ScZr3Ir2 in Pmc21
functional: DFT-r2SCAN
scandium 3d occupation number per atom: 1.8
EF-referenced center of mass of the occupied Sc 3d partial DOS: -1.89 eV
zirconium 4d occupation number per atom: 3.0
EF-referenced center of mass of the occupied Zr 4d partial DOS: -2.29 eV
iridium 5d occupation number per atom: 7.9
EF-referenced center of mass of the occupied Ir 5d partial DOS: -3.18 eV

TiNiSi-type PdSbYb
functional: DFT-r2SCAN
plasma frequency ωp: 2.78 eV
rms electron group velocity at EF: 2.80 ×10⁵ m/s
ρ·λ: 18.9 ×10⁻¹⁶ Ω m²
minimum unscreened plasma frequency: 2.36 eV
largest intraband plasma frequency: 3.46 eV
resistivity–mean free path product along the best axis: 11.9 ×10⁻¹⁶ Ω m²

LiTl2CdBr5 in Cmc21
functional: r2SCAN+rVV10
V/N: 29.5 Å3/atom

CrCuS4Ta in Imma
functional: DFT-r2SCAN
C11: 166 GPa
C12: 68.3 GPa
C13: 70.9 GPa
C22: 168 GPa
C23: 80.2 GPa
C33: 149 GPa

C16H30N2O4 in C2
functional: r2SCAN+rVV10
Pugh's ratio B/G: 1.98
longitudinal elastic wave velocity (vl): 3.84 km/s
shear-wave speed cs: 2.11 km/s
mean sound velocity vm: 2.35 km/s
Debye temperature: 347 K
theoretical minimum κL: 1.1 W/mK

La4PtS2Se in P2/m
functional: r2SCAN+rVV10
remark: metallic, and in good metals electrons carry most of the heat
Pugh's ratio B/G: 2.27
longitudinal elastic wave velocity (vl): 4.19 km/s
shear-wave speed cs: 2.21 km/s
mean sound velocity vm: 2.47 km/s
Debye temperature: 246 K
theoretical minimum κL: 0.54 W/mK

chalcopyrite As2MgSi
functional: DFT-r2SCAN
modulus of elasticity in shear: 32.3 GPa
Young's modulus: 83.2 GPa
Poisson's ratio (μ): 0.29
density: 3.59 g/cm3
bulk modulus: 65.1 GPa
universal elastic anisotropy index: 1.1

C4N5Rb in P21/c
functional: DFT-r2SCAN
energy above the hull (EAH): 294 meV/atom
cohesive energy (E_coh): 5.37 eV atom⁻¹
density: 1.96 g/cm3